DFT results

Q: What does GGA-PBEsol give for tetragonal Fe3Al (triiron aluminide) in I4/mmm (spins ferromagnetic)?
A: The magnetization M is 1.4 μ_B/atom.
Measurements on Fe3Al (Fm-3m) find a saturation moment per atom of 1.3 μB.

Q: What does HISS give for tetragonal GaCo2Ir2Mn2Si in P-4m2 (+1.5% biaxial strain in the (001) plane, other dimensions held)?
A: The magnetization M is 1.3 μ_B/atom.

Task: estimate the PBE+U result for monoclinic gold nickel vanadium oxide (Au2Ni2V2O11) in C2/m.
Answer: magnetization M 0.1 μ_B/atom

Q: What does DFT-LDA give for orthorhombic uranium thallium selenide (U2TlSe6) in Immm (+2.4% biaxial strain in the (001) plane) (remark: doubtful: the k-mesh, or the interpolation on it, may be too coarse)?
A: The magnetization M is 0.4 μ_B/atom.